DFT results

[LAK on r²SCAN geometries] non-crystalline In-Zn oxide of metal composition In:Zn = 1:5, Zn atom (bonded to 4 O; 3.68 Å from the defect) at interstitial H (charge -1; as H on metal; nearest metals In at 1.8 Å, Zn at 2.7 Å, In at 2.8 Å, Zn at 2.9 Å and Zn at 2.9 Å) (remark: such values missed their lab check; a learned potential made the glass; usually not the lowest form at this charge; includes a lasting rearrangement of the glass; the sign means little, as η is near 1): C_Q(⁶⁷Zn) = 7.2 MHz
[r2SCAN meta-GGA] IrSi in Pnma, MnP-type structure, axes b < a < c, in shear on (101) along [010], other stresses relaxed (remark: past the first instability in r2SCAN): relative volume change at 17.5% shear strain = 2.5 %, relative volume change at 21% shear strain = 3.7 %
[r2SCAN meta-GGA] zinc-blende aluminum arsenide in F-43m, O–vacancy defect pair (OAs–VAl), charge 0, C3v symmetry, local vibrational mode: the 5th highest of 5, 2-fold degenerate, in a phonon gap (remark: its lab check passed, but had no case like this; the ground state's spin is unsure): harmonic ¹⁶O → ¹⁸O isotope shift for the defect O atom = -1.9 cm^-1
[r2SCAN meta-GGA] an O vacancy with added F near the interface of Al-doped HfO2/SiO2 on Si(001), 0.5 Å into the amorphous SiO2 from interface 2, the first interface of SiO2 with HfO2 (remark: one site in one model; shallow levels aren't counted; the passivant doesn't stay bonded at the defect; includes a wider rearrangement of the stack): energetically favored charge state with EF at the VBM of silicon = 1 e, equilibrium defect charge for the Fermi level at EC of Si = -1 e
[rev-vdW-DF2] CO on Al/Rh-terminated RhAl(110) with 4.0 preadsorbed Cl atoms/nm², 1.01 nm² cell: net QTAIM charge on the adsorbate = -0.16 e, ΔWF on adsorption = 0.27 eV, largest harmonic frequency of the adsorbed species = 2005 cm^-1
[r²SCAN+rVV10] wurtzite ZnO with Be on 8.33% of the cation sites, (0001) film at +3% biaxial strain, one quasi-random Zn44Be4O48 cell: V per cation = 23.01 Å^3, c/a ratio = 1.515, average internal parameter u = 0.3956, σin-plane, mean (+ tensile, − compressive) = 6.5 GPa
[rev-vdW-DF2] (CH3)3CNH2* → CH3C(CH2)(CH3)NH2* + H* on Ru(0001) precovered with 11.8 F/nm², 1.02 nm² cell (remark: this method missed its lab check on clean surfaces' barriers; the barrier may be too high, as the path starts above the reactants' lowest state; any barrier to entering the layer is left out): transition-state energy relative to the gas-phase reactant = -0.57 eV
[r2SCAN meta-GGA] amorphous InGaZnO_x (In/Ga/Zn molar ratio 5/1/3), Zn atom (bonded to 4 O; 2.47 Å from the defect) at interstitial H (charge +1; as a hydroxyl; nearest metals Zn at 2.4 Å, Zn at 2.5 Å, Zn at 2.5 Å, In at 2.6 Å and In at 2.7 Å) (remark: such values missed their lab check; a learned potential made the glass; the structure isn't a minimum in HSE06; includes a lasting rearrangement of the glass): C_Q(⁶⁷Zn) = 24.9 MHz, quadrupole asymmetry parameter η = 0.35
[r²SCAN on HSE06 geometries] monoclinic hafnium oxide in P21/c, substitutional Os impurity at the Hf site (OsHf), charge +3, spin 1/2, about C1 symmetry, nucleus: O with 1 Os at 2.16 Å, 3 Hf at 2.19 to 2.29 Å and 1 O at 2.47 Å, 2.16 Å from the atom with the most spin: ¹⁷O quadrupole coupling constant = -4.84 MHz, site spin magnetisation (Voronoi-cell integration) = 0.021 electrons
[RPBE ΔSCF on r²SCAN+rVV10 geometries] clean TiN(100) slab, N atom (in C2H6N; bonded to 2 C, and to Ti of the surface) of the adsorbed product of the step ZrCp(NMe2)3 → Zr(C5H5)(NMe2)2* + NMe2*, coverage 0.86 per nm² (remark: not checked against measurements; the program warned about the relaxation's electronic state; the product may have lower forms; the hole is probably overscreened in this small cell): core-level N 1s binding-energy shift (relative to N bonded to 2 C and Zr in gaseous ZrCp(NMe2)3, a mean over 3 such atoms, after adding the adsorbate-free surface's work function) = -2.20 eV
[r²SCAN on r²SCAN+rVV10 geometries] clean β-Ga2O3(010) surface, reacted HCOOH (split into CHO2 (on Ga) and H (on O)), coverage 0.73 per nm² (remark: the surface is metastable, as it has a lower form; other products may be lower): adsorption-induced vacuum level shift ΔE_vac (relative to the surface without adsorbate) = -0.63 eV
[HISS] interstitial H in the Al2O3/Ge(001) interface region, 0.9 Å into the amorphous Al2O3 from interface 1, the upper (001) face of Ge against Al2O3, bonded to 1 O at charge +1, bonded to 1 O at charge -1 (remark: one site in one model; a metastable level in HSE06; includes a wider rearrangement of the stack; the H stays a proton, with its electrons on the stack's own atoms; the same calculation in HSE06 missed its lab check): thermodynamic transition level ε(+1/0) relative to the Ge valence band maximum = 0.55 eV, thermodynamic transition level ε(0/-1) relative to the Ge valence band maximum = 0.13 eV
[r²SCAN with HSE06 band edges] cubic Dy2O3 in Ia-3, cubic, substitutional Rh impurity at the Dy site, Wyckoff site 8a, coordination number 6 with O ligands, mean distance 2.28 Å, optimal growth conditions for this dopant, elemental-referenced chemical potentials 0 eV (Rh) and -6.89 eV (Dy) (remark: the guest's 4f shell is frozen; not checked against measurements): charge-state +3 formation energy (EF at the VB maximum) = -2.44 eV, charge-state +2 formation energy (EF at the VB maximum) = -1.90 eV, charge-state +1 formation energy (EF at the VB maximum) = -0.64 eV, charge-state 0 formation energy (EF at the VB maximum) = 1.33 eV, charge-state -1 formation energy (EF at the VB maximum) = 5.18 eV, charge-state -2 formation energy (EF at the VB maximum) = 9.29 eV
[HSE06 hybrid DFT] HfZrO4 in Pc, Fe on Hf's site, polar orthorhombic phase, Hf and Zr in alternate (001) planes, charge +1, spin 5/2, about C1 symmetry, nucleus: O with 1 Fe at 2.16 Å, 1 Hf at 2.29 Å and 1 Zr at 2.33 Å, 2.16 Å from the atom with the most spin (remark: a lower, rearranged state exists): isotropic hyperfine interaction with the oxygen-17 nucleus = -19.1 MHz, ¹⁷O anisotropic hfi parameter (A∥ − a)/2 = -23.9 MHz, ¹⁷O quadrupole coupling constant = -13.8 MHz, η = 0.17, site spin magnetisation (Voronoi-cell integration) = 0.934 electrons, local s-channel spin population (PAW-sphere projection) = 0.018 electrons
[RPBE//r²SCAN+rVV10] Ge(111) with one F bonded to every outermost Ge atom, etch step (*Ge)2GeF2 + Cl2(g) → (*Ge)GeClF2 + *GeCl (Cl2 breaking the Ge-Ge back bond; once the site has reacted with 1 F2), 1.25 nm² cell (remark: not checked against measurements; an adsorbed atom starts beneath the surface; other bonds change too): reaction energy from the separated reactants to the product = -0.79 eV
[HSE06-D3(BJ)//r²SCAN+rVV10] 2×1-reconstructed clean Ge(001), reaction SiH4(g) → SiH3* + H* (dissociative adsorption; SiH3 goes to the Ge atom and H to the B atom) at the two atoms of one dimer (bare Ge and bare B), 2.56 nm² cell (remark: r2SCAN+rVV10 missed its lab check on barriers; a higher saddle may lie on the way; the saddle covers only a later part of the step): activation energy from the start of the reaction path = 0.07 eV, transition-state energy relative to the separated reactants = -0.67 eV
[PBEsol on r²SCAN geometries] cubic RuTi in Pm-3m, vacancy-assisted Os migration, on Ti's site, paired with a vacancy of Ti, rich limits set by the pure elements or spontaneous vacancies, ignoring other compounds (remark: the same calculation in r2SCAN missed its lab check; may not be converged with the cell's size; an upper bound; diffusion in real samples may be far faster): diffusion activation energy at the equilibrium vacancy concentration under Ru-rich conditions = 4.95 eV, diffusion activation energy at the equilibrium vacancy concentration under Ti-rich conditions = 6.46 eV
[ωB97X-D3(BJ)] the transition state of the gas-phase ligand exchange Ta(CH3)3Cl2 + SiH3N(CH3)2 → Ta(N(CH3)2)(CH3)2Cl2 + SiH3CH3, singlet path: modulus of the imaginary frequency ω‡ = 242 cm^-1, additional inter-reactant Ta–Si bond distance = 2.71 angstrom, order of the additional tantalum-silicon bond between the two reacting species from Mayer analysis = 0.32, additional inter-reactant Ta–H bond distance = 2.13 angstrom, order of the additional tantalum-hydrogen bond between the two reacting species from Mayer analysis = 0.24, overall charge on the first reactant's atoms by Hirshfeld (stockholder) partitioning = -0.13 e
[PBEsol ΔSCF on r²SCAN+rVV10 geometries] bare Pd(111), surface Pd atom (bonded to 9 Pd, and to Si of the adsorbate; level with the adsorbate-free surface's top heavy atom; one of 2 alike) beside reacted SiH2I2 (split into SiH (on Pd), H (on Pd) and 2 × I (on Pd)), coverage 0.95 per nm² (remark: its lab check passed, but had no case like this; other products may be lower): Pd 3d5/2 binding energy (referenced to the Fermi level, calibrated to one measured line) = 335.70 eV, Pd 3d5/2 chemical shift referenced to the substrate's own Pd 3d5/2 line = 0.62 eV
[LAK ΔSCF on r²SCAN geometries] non-crystalline In-Zn oxide of metal composition In:Zn = 2:1, In atom (with a share of the trapped electrons; neighbours O at 2.08, 2.10, 2.17 and 2.27 Å; nearest metal In at 2.77 Å; 3.09 Å from the defect) at interstitial H (charge -1; as a hydroxyl; nearest metals Zn at 2.4 Å, Zn at 2.5 Å, In at 2.7 Å, In at 2.8 Å and In at 3.0 Å) (remark: not checked against measurements; a learned potential made the glass; metals trap two of the electrons, and in HSE06 such forms are almost never as stable as charge +1; includes a lasting rearrangement of the glass; without the cell's charged background, about 0.2 eV higher per unit of positive charge): In 3d chemical shift in binding energy, referenced to the average of all In sites in the defect-free film = -0.41 eV
[HSE06 on r²SCAN geometries] amorphous InGaZnO_x (In/Ga/Zn molar ratio 2/3/1), O atom (bonded to 1 In and 2 Ga; 2.82 Å from the defect) at interstitial H (charge -1; as H on metal; nearest metals Ga at 1.6 Å, In at 1.9 Å, Ga at 2.9 Å, In at 3.3 Å and Ga at 3.4 Å) (remark: such values missed their lab check; a learned potential made the glass; usually not the lowest form at this charge; includes a lasting rearrangement of the glass): ¹⁷O quadrupole coupling C_Q (eQV_zz/h) = 4.61 MHz
[r2SCAN meta-GGA] amorphous In-Ga-Zn oxide (In:Ga:Zn = 1:4:1), Ga atom (bonded to 5 O; 3.83 Å from the defect) at an O vacancy (charge +2; the missing O was bonded to 1 In, 2 Ga and 1 Zn; nearest metals Ga at 1.9 Å, Zn at 2.2 Å, In at 2.3 Å, Ga at 2.4 Å and Ga at 3.5 Å) (remark: such values missed their lab check; a learned potential made the glass; includes a lasting rearrangement of the glass): C_Q (e²qQ/h) of ⁷¹Ga = 20.1 MHz, quadrupole asymmetry parameter η = 0.72
[transition-state theory with Eckart tunneling on ωB97M-V//ωB97X-D3(BJ)] gas-phase ligand-exchange reaction InCl3 + SiF4 → InCl2F + SiClF3 (remark: not checked against measurements; part of the path wasn't followed, so the barrier may be higher): log10 k at 100 °C (high-pressure limit, k in cm³ molecule⁻¹ s⁻¹) = -23.5, log10 k at 200 °C (high-pressure limit, k in cm³ molecule⁻¹ s⁻¹) = -20.8, log10 k at 300 °C (high-pressure limit, k in cm³ molecule⁻¹ s⁻¹) = -19.5, log10 k at 400 °C (high-pressure limit, k in cm³ molecule⁻¹ s⁻¹) = -18.6
[HSE06 on r²SCAN geometries] non-crystalline In-Zn oxide of metal composition In:Zn = 5:1, O atom (bonded to 3 In; 3.18 Å from the defect) at interstitial H (charge +1; as a hydroxyl; nearest metals In at 2.5 Å, In at 2.6 Å, In at 2.7 Å, In at 2.8 Å and In at 3.2 Å) (remark: such values missed their lab check; a learned potential made the glass): ¹⁷O quadrupole coupling C_Q (eQV_zz/h) = 5.26 MHz
[transition-state theory with Eckart tunneling on ωB97M-V//ωB97X-D3(BJ)] gas-phase ligand exchange Cu(dmap)2 + Al(CH3)3 → Cu(dmap)(CH3) + Al(dmap)(CH3)2, dmap: 1-dimethylamino-2-propoxide (remark: not checked against measurements; overstated, as the saddle lies below the reactants; the pair may be trapped as a complex): log10 of the reaction efficiency k/k_coll at 100 °C in the high-pressure limit = -0.2, log10 of the reaction efficiency k/k_coll at 200 °C in the high-pressure limit = -1.4, log10 of the reaction efficiency k/k_coll at 300 °C in the high-pressure limit = -2.4, log10 of the reaction efficiency k/k_coll at 400 °C in the high-pressure limit = -3.0
[r²SCAN ΔSCF on HSE06 geometries] 4H-SiC slab with SiO2-covered polar surfaces, C atom (bonded to 4 Si at 1.85 to 2.14 Å; 3.0 Å from the defect's centre; 3.9 Å into the 4H-SiC from the interface at the Si face (0001) of 4H-SiC) at a C vacancy (charge -2; 6.4 Å into the 4H-SiC from the interface at the Si face (0001) of 4H-SiC) in a stack (remark: atoms' shifts narrowly missed their lab check; one small model of the interface): C 1s binding energy shift with respect to the same atom without the defect = -1.37 eV
[r²SCAN on HSE06 geometries] 4H-SiC in P63mc, Ag on Si's site, 4H polytype, charge -1, spin 1, on the hexagonal site of Si, about C3v symmetry, nucleus: Ag with 4 C at 2.13 to 2.15 Å, part of the defect, 2.14 Å from the atom with the most spin (remark: transition-metal guests' couplings missed their lab check; the orbital term is left out, and may be large): (A∥ − A_iso)/2 for ¹⁰⁷Ag = 10.5 MHz
[TASK on r²SCAN+rVV10 geometries] shorted FeCAP made of (001)-oriented Pca21 Hf0.5Zr0.5O2 and (100)-oriented, oxygen-terminated RuO2 electrodes, 8 cation planes thick, ordered alloy, rutile RuO2 strained to fit the film, abrupt single-domain model, polarization counted from cubic fluorite, with 1/2 N added for each outermost cation at its top interface, at the top electrode (remark: the same calculation in r2SCAN+rVV10 missed its lab check; sensitive to spin; includes any change in the interface's bonding): switching-induced shift of the electron injection barrier (P away from minus toward the electrode) = 0.05 eV
[LAK on r²SCAN geometries] cubic ZnS (F-43m) with Cl/(Cl+S) = 6.25% (1.6×10²¹ cm⁻³), periodic array of neutral dopants, at the undoped r2SCAN lattice, no spin-orbit coupling (remark: not checked against measurements; the sampled k-points may miss some valleys): electron Fermi energy referenced to the conduction band edge = 1.007 eV
[HSE06 on r²SCAN geometries] amorphous In-Ga-Zn oxide (In:Ga:Zn = 3:1:1), Zn atom (bonded to 4 O; 2.35 Å from the defect) at an O vacancy (charge 0; the missing O was bonded to 2 In and 2 Zn; nearest metals In at 1.6 Å, In at 1.8 Å, Zn at 2.3 Å, Zn at 2.5 Å and Zn at 3.2 Å) (remark: such values missed their lab check; a learned potential made the glass; includes a lasting rearrangement of the glass; the sign means little, as η is near 1): C_Q(⁶⁷Zn) = 23.5 MHz
[RPBE on rescaled r²SCAN geometries] ZrSi2 in Cmcm, free-standing 1.1 nm thick (001) film, 6 atomic layers, 300 K, current along [100] (remark: not checked against measurements): ballistic conductance per unit width for a Fermi level shift of -0.2 eV = 5.90 G₀/nm, ballistic conductance per unit width for a Fermi level shift of -0.1 eV = 5.57 G₀/nm, ballistic conductance per unit width for a Fermi level shift of +0.1 eV = 4.99 G₀/nm, ballistic conductance per unit width for a Fermi level shift of +0.2 eV = 4.10 G₀/nm
[r²SCAN+rVV10] bare Ir(111), band of the antisymmetric C-H stretch of CH2 bonded to C and Ir (one mode per cell) at the reacting site before the step ZnEt* → Zn* + Et* (earlier: ZnEt2 dissociates at its bond to Et), 1.0 nm² cell (remark: such values missed their lab check in r2SCAN+rVV10; noisy force constants): harmonic frequency = 3059 cm^-1, anharmonic wavenumber estimated from a Morse potential = 2923 cm^-1, vibrational wavenumber in the harmonic approximation with hydrogen exchanged for deuterium = 2268 cm^-1